[rev-vdW-DF2] amorphous SiO2 surface carrying 4.1 × 10¹⁴ OH/cm², band of the antisymmetric C-H stretch of CH3 bonded to Si (4 modes per cell) at the reacting site after the step O-H* + SiMe3(NC4H8) → O-SiMe2(NC4H8)* + CH4, computational cell 1.5 nm² in area (remark: one small patch, and a learned potential made the glass; the product may have lower forms): bond length averaged over the stretching bonds = 1.102 Å